Crystal & Space group & Method & Result \\
\hline
Pd3Au12Zn & P4/mmm & DFT-r2SCAN & average QTAIM charge of Pd 0.08 e; average QTAIM charge of Au -0.08 e; average QTAIM charge of Zn 0.72 e \\
SiP2Se6 & R3 & r2SCAN+rVV10 & average QTAIM charge of Si 1.70 e; average QTAIM charge of P 0.36 e; average QTAIM charge of Se -0.40 e \\
Ni$_{3}$Se$_{4}$ & P-1 & DFT-r2SCAN & average QTAIM charge of Ni 0.53 e; average QTAIM charge of Se -0.40 e \\
Zn$_{2}$ScLa$_{6}$ & C2/m & DFT-r2SCAN & average QTAIM charge of La 0.32 e; average QTAIM charge of Sc 1.07 e; average QTAIM charge of Zn -1.49 e \\
La$_{2}$S$_{3}$ & I-42d & r2SCAN+rVV10 & average QTAIM charge of La 1.90 e; average QTAIM charge of S -1.27 e \\
Pt$_{14}$NiNb & P4/mmm & DFT-r2SCAN & average QTAIM charge of Nb 1.76 e; average QTAIM charge of Ni 0.59 e; average QTAIM charge of Pt -0.17 e \\
Sn$_{4}$Pt$_{3}$ & C2/m & DFT-r2SCAN & average QTAIM charge of Pt -0.98 e; average QTAIM charge of Sn 0.73 e \\
WMoSe2S2 & P-6m2 & r2SCAN+rVV10 & average QTAIM charge of W 1.48 e; average QTAIM charge of Mo 1.03 e; average QTAIM charge of Se -0.51 e; average QTAIM charge of S -0.74 e \\
Ir$_{2}$Rh$_{3}$Fe$_{3}$ & Pmmm & DFT-r2SCAN & average QTAIM charge of Fe 0.74 e; average QTAIM charge of Rh -0.28 e; average QTAIM charge of Ir -0.69 e \\
Pd$_{9}$CaSr$_{2}$ & R-3m & DFT-r2SCAN & average QTAIM charge of Sr 1.33 e; average QTAIM charge of Ca 1.47 e; average QTAIM charge of Pd -0.46 e \\
Sn$_{3}$GaNi$_{4}$Ca$_{2}$ & P-4m2 & DFT-r2SCAN & average QTAIM charge of Ca 1.41 e; average QTAIM charge of Ni -0.59 e; average QTAIM charge of Ga -0.03 e; average QTAIM charge of Sn -0.15 e \\
Sr$_{8}$N$_{4}$F$_{3}$ & C2/m & DFT-r2SCAN & average QTAIM charge of Sr 1.39 e; average QTAIM charge of N -2.00 e; average QTAIM charge of F -0.91 e \\
Rh$_{2}$CoFe & I-4m2 & DFT-r2SCAN & average QTAIM charge of Fe 0.62 e; average QTAIM charge of Co 0.30 e; average QTAIM charge of Rh -0.46 e \\
PdRhYCa & P4mm & DFT-r2SCAN & average QTAIM charge of Ca 1.32 e; average QTAIM charge of Y 1.62 e; average QTAIM charge of Rh -1.57 e; average QTAIM charge of Pd -1.36 e \\
Zr2CoAs & Amm2 & DFT-r2SCAN & average QTAIM charge of Zr 1.42 e; average QTAIM charge of Co -1.19 e; average QTAIM charge of As -1.64 e \\
Ti$_{3}$CrMg$_{2}$S$_{8}$ & R-3m & DFT-r2SCAN & average QTAIM charge of Mg 1.67 e; average QTAIM charge of Cr 1.41 e; average QTAIM charge of Ti 1.76 e; average QTAIM charge of S -1.25 e \\